Compound	Space group	System	experiment	Theory	Remark	Result
monoclinic In$_2$Ga$_3$As$_4$Sb(010)	No. 8	8.4 Å thick layer	-	PBE	-	theoretical band gap 1.1 eV
oP10-FeB$_4$	-	-	-	PBEsol	doubtful	density of states within about 0.4 eV of the Fermi level 0.299 states/eV per atom
tetragonal LaRhSi$_3$(100)	No. 107	8.6 Å thick layer	-	PBE	-	mean distance to the nearest neighbour 2.542 Å; distance between the film's outermost nuclei 6.463 Å; shortest distance between two atoms 2.316 Å
rhombohedral GeBi$_2$Te$_4$	No. 166	2D sheet, number of layers: 1	bulk GeBi2Te4 (R-3m): band gap = 0.18 eV	rVV10	-	theoretical smallest direct gap 1.139 eV
monoclinic Si$_5$GeN$_8$	No. 6	-	-	r2SCAN	-	volume 11 Å³/atom
orthorhombic PtSn$_4$(001)	No. 68	12.8 Å thick layer	-	PET-OMat-S (machine-learned potential)	-	surface energy 0.5 J/m2
trigonal WMo$_3$S$_6$Se$_2$	No. 156	-	-	LDA	-	theoretical widest gap near the Fermi level 0.270 eV; theoretical gap between filled and empty levels 0.270 eV
tetragonal Ni$_5$Li$_4$Ga(110)	No. 83	4.4 Å thick layer	-	PBE	-	mean distance to the nearest neighbour 2.409 Å; distance between the film's outermost nuclei 3.632 Å; shortest distance between two atoms 2.342 Å
Sr2TiSnO6	Fm-3m	-	-	rigid-ion Morse (force field)	-	highest zone-centre vibration of the computed cell 872.6 cm⁻¹
orthorhombic Cd$_2$Hg$_2$Cl$_3$I$_5$	No. 25	aluminum substituting for mercury (next to 4 I), 1/4 substitution	-	PBE+D3(BJ)	doubtful	net spin moment of the cell 0.160 μB; largest spin moment on one atom 0.028 μB
monoclinic IrCu$_5$	No. 12	-	-	r2SCAN	-	formation energy 0.1 eV/atom
MnP-type PtSi(010)	-	7.2 Å thick layer	-	PET-MAD-S 1.6 (machine-learned potential)	-	surface energy 1.6 J/m2
monoclinic Mg$_2$Zn$_2$SiGeO$_8$	No. 8	-	-	rigid-ion Morse (force field)	-	shear modulus (Hill average) 33.46 GPa; Young's modulus (Hill average) 90.77 GPa; highest zone-centre vibration of the computed cell 889.7 cm⁻¹; energy of mixing from MgZnGeO4 and MgZnSiO4 in the C2/m structure 0.275 meV/atom; Poisson's ratio (Hill average) 0.356; longitudinal speed of sound in a polycrystal 5.818 km/s
Hf$_4$SeS$_3$Te$_4$	-	2D sheet	-	PET-OMat-S (machine-learned potential)	doubtful: the cell and its end members may not have kept one structure	energy of mixing from HfSeTe and HfSTe as such sheets -0.458 meV/atom
rhombohedral ZnBi$_2$Te$_4$	No. 166	2D sheet, number of layers: 1	-	rev-vdW-DF2	-	hole mass (harmonic mean over directions) 0.374 m_e
orthorhombic MoGeSi(010)	No. 43	8.8 Å thick layer	-	PBEsol	-	density of states within about 0.2 eV of the Fermi level 0.651 states/eV per atom
orthorhombic Ni$_2$GeSi	No. 31	-	-	MACE-MPA-0 (machine-learned potential)	-	volume 13 Å³/atom
MoRu	P-6m2	(11-20) surface, 8.3 Å film	-	PBE	-	density of states within about 0.2 eV of the Fermi level 1.066 states/eV per atom
trigonal MgZnTe$_2$(11$\bar{2}$0)	No. 156	4.4 Å thick layer	-	PBEsol	-	electron affinity 3.0 eV
normal spinel NiAl$_2$O$_4$	-	copper substituting for nickel, 1/4 substitution	-	r2SCAN	-	net spin moment of the cell 7 μB; largest spin moment on one atom 1.665 μB
orthorhombic SnGe$_2$WO$_8$	No. 35	boron substituting for germanium (site 2 of 2), 1/4 substitution	-	PBE	doubtful: it includes the strain energy of another functional's geometry	substitution energy -1.0 eV
6R-CaSi2	R-3m	(11-20) surface, 3.9 Å film	-	r²SCAN+rVV10	-	work function 3.7 eV
In5AlAs6	P3m1	Cd substituting for In (site 1 of 5), 1 in 15	-	MACE-MPA-0 (machine-learned potential)	-	substitution energy 0.2 eV
monoclinic InAlB$_2$Sb$_4$	No. 8	-	-	r2SCAN	-	density of states within about 0.2 eV of the Fermi level 0.086 states/eV per atom